Calculated properties

[r²SCAN] tetragonal ZrIr5P (P4/mmm, No. 123), point defect Na_Zr, site fraction 1/4: density of states within about 0.4 eV of the Fermi level = 0.651 states/eV per atom
[SOGGA] tetragonal Ti2Pt (I4/mmm, No. 139), point defect O_i^0, supercell of 27 atoms: density of states within about 0.4 eV of the Fermi level = 0.732 states/eV per atom
[HSE06] Co5Cu2 (C2/m): density of states within about 0.4 eV of the Fermi level = 0.269 states/eV per atom, largest spin moment on one atom = 2.166 μB
[vdW-DF-C09] cubic TiBi (P213, No. 198): density of states within about 0.4 eV of the Fermi level = 0.735 states/eV per atom
[PBEsol] cubic ScHfMo4 (F-43m, No. 216), point defect Ta_Mo, site fraction 1/16: density of states within about 0.4 eV of the Fermi level = 0.855 states/eV per atom
[N12] RbPd2F5 (Imma), neutral Pd vacancy (4-fold site), 32-atom cell: density of states within about 0.4 eV of the Fermi level = 0.364 states/eV per atom
[HSE06] orthorhombic SrCuO2 (Cmcm, No. 63), point defect La_Sr, site fraction 1/8: density of states within about 0.4 eV of the Fermi level = 0.160 states/eV per atom
[SOGGA] triclinic La3Zn8GaIn3 (P1, No. 1), two solute atoms far from each other: density of states within about 0.4 eV of the Fermi level = 0.425 states/eV per atom
[r²SCAN] orthorhombic Cr5B2P (Fmmm, No. 69): density of states within about 0.4 eV of the Fermi level = 0.928 states/eV per atom
[PBEsol] orthorhombic Zr3SiN (Cmcm, No. 63), point defect In_Si, site fraction 1/6: density of states within about 0.4 eV of the Fermi level = 0.523 states/eV per atom
[PBEsol] rhombohedral Zr2V3W (R-3m, No. 166), point defect Zr_V^0, supercell of 24 atoms: density of states within about 0.4 eV of the Fermi level = 1.323 states/eV per atom
[r2SCAN+rVV10] LiBa5Nb4O15 (R-3m), neutral O vacancy (site 3 of 3), 25-atom cell: density of states within about 0.4 eV of the Fermi level = 0.212 states/eV per atom
[r²SCAN] Ti2In (I4/mmm), Zr substituting for Ti, 1 in 18: density of states within about 0.4 eV of the Fermi level = 0.855 states/eV per atom
[r2SCAN+SOC] orthorhombic MgPt3 (Cmmm, No. 65), point defect Ag_Pt (next to 4 Mg and 8 Pt), with 8.33% silver: density of states within about 0.4 eV of the Fermi level = 0.569 states/eV per atom
[r²SCAN] monoclinic Mo3Ge4Si2 (C2/m, No. 12), point defect In_Ge (next to 3 Ge, 5 Mo and 2 Si), site fraction 1/12: density of states within about 0.4 eV of the Fermi level = 0.237 states/eV per atom
[r²SCAN] MnRh6Pt (Pmmm), neutral Pt-on-Rh antisite (site 2 of 3), 32-atom cell: density of states within about 0.4 eV of the Fermi level = 1.270 states/eV per atom, spin polarisation near the Fermi level = 0.10 %, net spin moment of the cell = 0.882 μB, largest spin moment on one atom = 3.828 μB
[r²SCAN] ScAl2Si (I-4m2), neutral Al vacancy (site 2 of 2), 36-atom cell: density of states within about 0.4 eV of the Fermi level = 0.398 states/eV per atom
[HISS] HfZrCoSi2 (C2/m), neutral Co-on-Hf antisite, 30-atom cell (remark: doubtful: the cells may be in different spin or electronic states, so their differences needn't come from the stated change): density of states within about 0.4 eV of the Fermi level = 0.268 states/eV per atom
[AM05] D0c Pt3Al: density of states within about 0.4 eV of the Fermi level = 0.510 states/eV per atom
[r2SCAN+D3(BJ)] α′-Ag3In, point defect Ge_Ag, site fraction 1/24: density of states within about 0.4 eV of the Fermi level = 0.288 states/eV per atom
[r2SCAN-L] rhombohedral Nb4MoS10 (R3m, No. 160): density of states within about 0.4 eV of the Fermi level = 0.585 states/eV per atom
[optB88-vdW] MgY2 (P4/mmm), La substituting for Y (13-fold site), 1 in 16: density of states within about 0.4 eV of the Fermi level = 1.285 states/eV per atom
[r²SCAN] orthorhombic Nb2WSi6 (C222, No. 21): density of states within about 0.4 eV of the Fermi level = 0.281 states/eV per atom, shear modulus (Hill average) = 160.0 GPa, Young's modulus (Hill average) = 378.7 GPa, Poisson's ratio (Hill average) = 0.184, longitudinal speed of sound in a polycrystal = 7.664 km/s, transverse speed of sound in a polycrystal = 4.770 km/s
[r2SCAN+SOC] trigonal Ti3TaIn2C2 (P3m1, No. 156), point defect W_Ta, site fraction 1/4: density of states within about 0.4 eV of the Fermi level = 0.333 states/eV per atom
[r2SCAN+SOC] tetragonal Hf5Te4 (I4/m, No. 87): density of states within about 0.4 eV of the Fermi level = 0.552 states/eV per atom
[LDA] tetragonal V4W5 (I4/mmm, No. 139), neutral vanadium antisite on the W site (14-fold site), supercell of 27 atoms: density of states within about 0.4 eV of the Fermi level = 0.895 states/eV per atom
[HISS] tetragonal Ta2Si (I4/mcm, No. 140): density of states within about 0.4 eV of the Fermi level = 0.374 states/eV per atom
[LDA] rhombohedral PtPdNi2 (R-3m, No. 166): density of states within about 0.4 eV of the Fermi level = 1.567 states/eV per atom, spin polarisation near the Fermi level = -41.63 %, largest spin moment on one atom = 0.694 μB
[PBEsol] monoclinic La4PtSeS2 (P2/m, No. 10), point defect N_S (site 1 of 2), site fraction 1/8: density of states within about 0.4 eV of the Fermi level = 0.631 states/eV per atom
[HISS] orthorhombic Y2Pd3RhGe4 (C222, No. 21), point defect In_Pd (4-fold site), site fraction 1/9: density of states within about 0.4 eV of the Fermi level = 0.366 states/eV per atom
[BLYP] orthorhombic MgHfZnCd (Pmmm, No. 47): density of states within about 0.4 eV of the Fermi level = 0.440 states/eV per atom
[HSE06] hexagonal Ni3ZnSi2 (P6/mmm, No. 191), point defect Zn_Si^0, supercell of 36 atoms: density of states within about 0.4 eV of the Fermi level = 0.324 states/eV per atom